First-principles data

| crystal | system | functional | remark | result |
|---|---|---|---|---|
| SnF4(001) | reaction Sn(tfac)2* + 2 F* → Sn vacancy + SnF2(tfac)2(g) (tfac = trifluoroacetylacetonate) at a top Sn atom (originally bonded to 6 F), surface unit cell of 1.65 nm² | RPBE//r2SCAN+rVV10 | not checked against measurements | E_des of the etch product 0.50 eV |
| bare (0001)-oriented β-Si3N4 surface | W atom (bonded to 4 N, and to 3 N of the surface) of intact adsorbed W(NtBu)2(NMe2)2, at a coverage of 0.67/nm² | r2SCAN ΔSCF on r2SCAN+rVV10 geometries | not checked against measurements; the surface is metastable, as it has a lower form; partly dissociated, with a bond stretched by over 18%; less sure for a transition metal in a compound | initial-state part of the W 4f7/2 shift (relative to W bonded to 4 N in gaseous W(NtBu)2(NMe2)2) 3.44 eV |
| 5-atom platinum cluster adsorbed on θ-TaN(0001) whose next N sites are all filled by NH | lowest-energy geometry found, no chemical reaction with the support | GGA-PBEsol | the same calculation in r2SCAN+rVV10 missed its lab check; a larger cell may hold a lower, longer shape; rests on an intact structure that is metastable against reacting with the surface; the program warned about an electronic state; an idealized termination | E_bind per atom, free-atom reference (positive = stable) 4.10 eV |
| amorphous Ga-Zn oxide (Ga:Zn = 1:2) | O atom (bonded to 4 Zn; 2.96 Å from the defect) at interstitial H (charge -1; as H on metal; nearest metals Zn at 1.6 Å, Zn at 1.8 Å, Ga at 3.2 Å, Ga at 3.4 Å and Zn at 3.5 Å) | LAK on r2SCAN geometries | such values missed their lab check; a learned potential made the glass; usually not the lowest form at this charge; includes a lasting rearrangement of the glass | C_Q (e²qQ/h) of ¹⁷O -1.55 MHz |
| a-Ga-Zn-O (cation ratio Ga:Zn = 5:1) | Ga atom (neighbours O at 1.86, 1.95, 1.98 and 2.25 Å; H at 1.55 Å; nearest metal Ga at 3.02 Å; 1.55 Å from the defect) at an O vacancy holding one H (charge -1; as H on metal; the missing O was bonded to 3 Ga; nearest metals Ga at 1.9 Å, Ga at 2.0 Å, Ga at 2.5 Å, Ga at 2.9 Å and Zn at 3.0 Å) | LAK on r2SCAN geometries | such values missed their lab check; a learned potential made the glass; metals trap two of the electrons; includes a lasting rearrangement of the glass | C_Q(⁷¹Ga) -37.2 MHz; EFG asymmetry parameter η 0.51 |
| α-quartz SiO2 | (N_O + Na_i) complex, charge -1, spin 1/2, about C1 symmetry, nucleus: O with 2 Si at 1.59 to 1.76 Å and 1 Na at 2.27 Å, 1.76 Å from the atom with the most spin | HSE06 | this charge is never the stable one | ¹⁷O HFC principal value A_ii (lowest in magnitude) -152 MHz; ¹⁷O principal hyperfine coupling constant (middle by magnitude) -154 MHz; oxygen-17 hyperfine interaction tensor eigenvalue farthest from zero -202 MHz; core-polarisation term of the isotropic ¹⁷O HFCC 10.2 MHz |
| hydroxylated monoclinic ZrO2(-111) surface (4.5 bridging OH/nm²) | O atom (bonded to C, and to Zr of the surface) of intact adsorbed benzaldehyde, at a coverage of 0.75/nm² | r2SCAN on r2SCAN+rVV10 geometries | a bond of the surface opens | initial-state Bader charge of O (no core hole) -1.26 e; Bader charge of O with the core hole (hole charge included) -0.73 e; screening electrons gained by the adsorbate with the core hole (Bader count, which overstates charge transfer) 0.30 |
| hydroxylated monoclinic HfO2(001) surface (7.6 bridging OH/nm²) | surface Hf atom (bonded to 6 O, and to N of the adsorbate; 1.1 Å below the adsorbate-free surface's top heavy atom) beside intact adsorbed pyridine, at a coverage of 0.95/nm² | r2SCAN+rVV10 | - | shortest Hf–O bond 2.00 angstrom; maximum Hf–O bond length 2.25 angstrom; r(Hf_surf–N_ads) 2.42 angstrom |